Benchmark for AgAsS2 (R-3)

Density. Calculations give 4.63 g/cm³ with r²SCANh, 4.82 g/cm³ with r²SCAN+rVV10, 4.64 g/cm³ with DFT-r2SCAN and 5.004 g/cm³ with DFT-PBEsol. In the lab it is 4.7 g/cm³ (trechmannite) and 4.77 g/cm³ (trechmannite, synthetic, X-ray density).